{"formula": "V5P3", "sg": "P63/mcm", "case": "neutral P on the vanadium site (P_V) (8-fold site), 32-atom host supercell, P-rich regime", "xc": "DFT-r2SCAN", "formation enthalpy [eV]": 1.95}
{"formula": "AlGaPSb", "sg": "Pm", "case": "neutral Sb on the P site (SbP) (site 3 of 3), 24-site supercell, all Δμ = 0 relative to the elemental phases", "xc": "SCAN", "remark": "doubtful: it includes the strain energy of another functional's geometry", "formation enthalpy [eV]": 1.10}
{"formula": "SnGe7Si4", "sg": "Pm", "case": "neutral Ge-site vacancy (VGe) (site 2 of 7), 24-site supercell, all Δμ = 0 relative to the elemental phases", "xc": "TPSS", "remark": "doubtful: it includes the strain energy of another functional's geometry", "formation enthalpy [eV]": 2.02}
{"formula": "TlMgO6I", "sg": "P312", "case": "neutral Tl self-interstitial (Tl_i), 27-site supercell, all Δμ = 0 relative to the elemental phases", "xc": "DFT-HSE06", "remark": "doubtful: it includes the strain energy of another functional's geometry", "formation enthalpy [eV]": 3.69}
{"formula": "Mg2Cd3HgTe6", "sg": "P-4m2", "case": "neutral Te vacancy (site 2 of 3), 24-atom cell, from the pure elements", "xc": "DFT-r2SCAN", "formation enthalpy [eV]": 3.08}
{"formula": "Dion–Jacobson Nb2BiCsO7", "case": "neutral O self-interstitial (O_i), 44-site supercell, all Δμ = 0 relative to the elemental phases", "xc": "r2SCAN+D3(BJ)", "formation enthalpy [eV]": 0.66}
{"formula": "Al2LaBaO6", "sg": "Fm-3m", "case": "neutral O-site vacancy (VO), 40-site supercell, all Δμ = 0 relative to the elemental phases", "xc": "r2SCAN+D3(BJ)-ATM", "formation enthalpy [eV]": 0.22}
{"formula": "ordered YTe0.5Se0.5", "sg": "P63/mmc", "case": "neutral Te on the Se site (TeSe), 32-site supercell, all Δμ = 0 relative to the elemental phases", "xc": "DFT-PBEsol", "formation enthalpy [eV]": 1.20}
{"formula": "Al8Cu3Ni3Ir2", "sg": "P4mm", "case": "neutral Cu-site vacancy (VCu) (next to 8 Al, 5 Cu and 1 Ni), 32-site supercell, all Δμ = 0 relative to the elemental phases", "xc": "DFT-HSE06", "remark": "doubtful: it includes the strain energy of another functional's geometry", "formation enthalpy [eV]": 0.63}
{"formula": "ZrHfSbAs", "sg": "P-3m1", "case": "neutral Hf on the Sb site (HfSb), 32-site supercell, all Δμ = 0 relative to the elemental phases", "xc": "optB88-vdW", "remark": "doubtful: it includes the strain energy of another functional's geometry", "formation enthalpy [eV]": 4.46}
{"formula": "Ga3Zn4AgSr2", "sg": "P-4m2", "case": "neutral Ag on the Ga site (AgGa) (5-fold site), 30-site supercell, all Δμ = 0 relative to the elemental phases", "xc": "DFT-PBEsol", "remark": "doubtful", "formation enthalpy [eV]": 0.38}
{"formula": "MoTa3", "sg": "Immm", "case": "neutral Mo-site vacancy (VMo), 36-atom host supercell, Ta-rich regime", "xc": "MACE-MPA-0 (machine-learned potential)", "formation enthalpy [eV]": 2.75}
{"formula": "GaSnNaF6", "sg": "P312", "case": "neutral F self-interstitial (F_i), 27-site supercell, all Δμ = 0 relative to the elemental phases", "xc": "DFT-HSE06", "formation enthalpy [eV]": -1.15}
{"formula": "AlGaIn4N6", "sg": "P3", "case": "neutral interstitial O atom (O_i), 36-site supercell, all Δμ = 0 relative to the elemental phases", "xc": "DFT-PBEsol", "formation enthalpy [eV]": 0.35}
{"formula": "RhMg2Ca", "sg": "Cmcm", "case": "neutral Mg-site vacancy (VMg), 32-site supercell, all Δμ = 0 relative to the elemental phases", "xc": "DFT-PBEsol", "remark": "doubtful", "formation enthalpy [eV]": 1.79}
{"formula": "Al8Cu2MoNb", "sg": "P312", "case": "neutral Al-site vacancy (VAl) (next to 6 Al, 3 Cu and 3 Nb), 36-site supercell, all Δμ = 0 relative to the elemental phases", "xc": "DFT-r2SCAN", "formation enthalpy [eV]": 0.90}